Calculated properties

## Li2ZnSnSe4 (I-4, #82), temperature: 300
r2SCAN+rVV10 results
lattice contribution to the thermal conductivity at room temperature, maximized over direction (Boltzmann equation, r2SCAN functional): 8.06 W/(m·K)
directionally averaged lattice thermal conductivity κl at room temperature for a monoisotopic composition (Peierls–Boltzmann equation, r2SCAN): 7.02 W/(m·K)
Γ_4ph/Γ_total of heat-carrying phonons (r2SCAN+vdW, 300 K): 15.9 %
phonon mean free path at 50% cumulative lattice thermal conductivity at room temperature (BTE, r2SCAN): 109.3 nm
κL along a at room temperature (BTE, r2SCAN): 6.17 W/(m·K)
κL along b at room temperature (r2SCAN, phonon BTE): 6.17 W/(m·K)

## Ca3Sb2 (Ia-3, #206)
r²SCAN results
lattice contribution to the thermal conductivity at room temperature, maximized over direction (Boltzmann equation, r2SCAN functional): 2.34 W/(m·K)

## ordered Cd0.5Zn0.5S (P-4m2, #115)
r²SCAN results
lattice contribution to the thermal conductivity at room temperature, maximized over direction (Boltzmann equation, r2SCAN functional): 14.47 W/(m·K)

## LiNbO3-type MgTiO3 (R3c)
r²SCAN results
lattice contribution to the thermal conductivity at room temperature, maximized over direction (Boltzmann equation, r2SCAN functional): 12.60 W/(m·K)

## LaGaSe2 (Pm, #6)
r²SCAN results
lattice contribution to the thermal conductivity at room temperature, maximized over direction (Boltzmann equation, r2SCAN functional): 3.59 W/(m·K)

## CuAu-ordered CuInS2 (P-4m2)
r²SCAN results
lattice contribution to the thermal conductivity at room temperature, maximized over direction (Boltzmann equation, r2SCAN functional): 9.98 W/(m·K)

## ternary skutterudite Rh2Ge3S3
r²SCAN results
lattice contribution to the thermal conductivity at room temperature, maximized over direction (Boltzmann equation, r2SCAN functional): 12.64 W/(m·K)

## MgHfO3 (R3c)
r²SCAN results
lattice contribution to the thermal conductivity at room temperature, maximized over direction (Boltzmann equation, r2SCAN functional): 13.54 W/(m·K)

## spinel ZnIn2O4 (Fd-3m, #227)
r²SCAN results
lattice contribution to the thermal conductivity at room temperature, maximized over direction (Boltzmann equation, r2SCAN functional): 18.20 W/(m·K)

## Na5TaO5 (C2/c)
r²SCAN results
lattice contribution to the thermal conductivity at room temperature, maximized over direction (Boltzmann equation, r2SCAN functional): 3.70 W/(m·K)

## MgGa2SiN4 (Pmn2_1, #31), temperature: 300, grain: 20
r²SCAN results
lattice contribution to the thermal conductivity at room temperature, maximized over direction (Boltzmann equation, r2SCAN functional): 80.57 W/(m·K)
directionally averaged lattice thermal conductivity κl at room temperature for a monoisotopic composition (Peierls–Boltzmann equation, r2SCAN): 80.05 W/(m·K)
four-phonon contribution to the total scattering rate of heat-carrying phonons at room temperature (BTE, r2SCAN): 2.0 %
phonon mean free path at 50% cumulative lattice thermal conductivity at room temperature (BTE, r2SCAN): 450.8 nm
κL along a at room temperature (BTE, r2SCAN): 80.57 W/(m·K)
κL along b at room temperature (r2SCAN, phonon BTE): 71.41 W/(m·K)

## In5SnSb3Te (C2221), temperature: 300
r2SCAN+rVV10 results
lattice contribution to the thermal conductivity at room temperature, maximized over direction (Boltzmann equation, r2SCAN functional): 5.59 W/(m·K)
directionally averaged lattice thermal conductivity κl at room temperature for a monoisotopic composition (Peierls–Boltzmann equation, r2SCAN): 5.09 W/(m·K)
four-phonon contribution to the total scattering rate of heat-carrying phonons at room temperature (BTE, r2SCAN): 20.7 %
phonon mean free path at 50% cumulative lattice thermal conductivity at room temperature (BTE, r2SCAN): 128.3 nm
κL along a at room temperature (BTE, r2SCAN): 4.37 W/(m·K)
κL along b at room temperature (r2SCAN, phonon BTE): 5.24 W/(m·K)